Simulation summary

formula; method; remark; formation energy per atom [eV/atom]
amorphous S67As19Ge7Sb7; r2SCAN+D3; a learned potential made the glass; -0.115
amorphous SiO2-Al2O3-La2O3-SrO (15.6 mol% Al2O3, 14.3 mol% La2O3 and 6.5 mol% SrO, balance SiO2); DFT-r2SCAN; a learned potential made the glass; -3.191
amorphous As18S67.2Se14.8; r2SCAN+D3; a learned potential made the glass; 0.0274
amorphous Ge29Sb15S56; r2SCAN+D3; a learned potential made the glass; -0.217
amorphous As27Ge18Si14Te33.6Se7.4; r2SCAN+D3; a learned potential made the glass; 0.0372
amorphous La61Si39 oxide; DFT-r2SCAN; a learned potential made the glass; -3.442
amorphous Te56.1As24Ge11.5Se8.4; r2SCAN+D3; a learned potential made the glass; 0.0644
amorphous S40Ge35Ga15Si10; r2SCAN+D3; a learned potential made the glass; -0.246